DFT results

r2SCAN+U+rVV10 predicts that WSeF2 (C2/c) has a crystal density of 7.11 g/cc and an energy relative to competing phases of 68 meV per atom. r2SCAN predicts that hexagonal In$_{2}$Ge (P6$_{3}$/mmc, no. 194) has a crystal density of 6.61 g/cc, an energy relative to competing phases of 141 meV per atom, an E$_{coh}$ of 2.75 eV per atom and a DOS at the Fermi level of 0.44 per eV per atom. r2SCAN+rVV10 gives monoclinic ScSnSbS$_{5}$ (P2$_{1}$/m, no. 11) a crystal density of 3.86 g/cc, an energy relative to competing phases of 27 meV per atom and an E$_{coh}$ of 4.19 eV per atom. r2SCAN gives orthorhombic Ba$_{3}$GaTiN$_{4}$ (Cmcm, no. 63) a crystal density of 4.83 g/cc, an energy relative to competing phases of 141 meV per atom, an E$_{coh}$ of 4.58 eV per atom and a DOS at the Fermi level of 0.10 per eV per atom.